GaN covered by amorphous Mg$_{0.5}$Zr$_{0.5}$O$_{0.91}$N$_{0.39}$ by r2SCAN with hybrid band edges (remark: a learned potential made the glass) => valence-band edge of the semiconductor above that of the insulator 0.082 eV
CuZn(110) on RhSi(001) (FeSi structure) by r2SCAN+rVV10 => interface separation energy 2.62 J/m^2, work of adhesion (limited to the metal's work of cohesion) 2.62 J/m^2, equilibrium contact angle 52 deg, interface distance d$_{int}$ 1.97 angstrom